{"formula": "AlO3Sc", "sg": "R3c, #161", "xc": "LDA", "formation energy [eV/atom]": -3.63}
{"formula": "IrCu", "sg": "P4/mmm", "case": "(110) surface, 15.0 Å film", "xc": "PBEsol", "mean distance to the nearest neighbour [Å]": 2.600, "distance between the film's outermost nuclei [Å]": 13.13, "shortest distance between two atoms [Å]": 2.569}
{"formula": "CrCsS2", "sg": "R-3m, #166", "case": "(11-20) face, film thickness 3.7 Å", "xc": "r2SCAN", "mean distance to the nearest neighbour [Å]": 2.614, "distance between the film's outermost nuclei [Å]": 3.074, "shortest distance between two atoms [Å]": 2.298}
{"formula": "Al2Ga", "sg": "C2/m, #12", "case": "(100) face, film thickness 21.1 Å", "xc": "PBE", "remark": "doubtful", "density of states within about 0.2 eV of the Fermi level [states/eV per atom]": 0.382}
{"formula": "CoPt", "sg": "P2/m, #10", "case": "(001) face, film thickness 19.4 Å", "xc": "r2SCAN", "net magnetic moment [μB/atom]": 1.15}
{"formula": "ReSTe", "sg": "I-4m2, #119", "case": "point defect V(Re)[0], 24 atoms/cell", "xc": "PBE", "mean outward shift of the defect site's first shell of neighbours [Å]": -0.106, "largest shift of a host atom [Å]": 0.220}
{"formula": "BrInPSn", "sg": "R3m, #160", "case": "point defect Sn(P)[0], 28 atoms/cell", "xc": "LDA", "density of states within about 0.4 eV of the Fermi level [states/eV per atom]": 0.372}
{"formula": "rhombohedral GeTe", "case": "(11-20) face, film thickness 6.2 Å", "xc": "PET-OMAD-S (machine-learned potential)", "surface energy [J/m2]": 0.51}